amorphous-phase InGaZnO<sub>4</sub>, O atom (bonded to 2 In and 1 Ga; 3.43 Å from the defect) at interstitial H (charge -1; as a hydroxyl; nearest metals Ga at 2.4 Å, Zn at 2.6 Å, In at 2.8 Å, Ga at 3.1 Å and Zn at 3.3 Å) by r²SCAN (remark: such values missed their lab check; a learned potential made the glass; metals trap two of the electrons, and in HSE06 such forms are almost never as stable as charge +1; includes a lasting rearrangement of the glass) => electric quadrupole coupling constant C_Q of the O-17 nucleus 4.29 MHz, asymmetry η<sub>Q</sub> of the quadrupole coupling tensor 0.47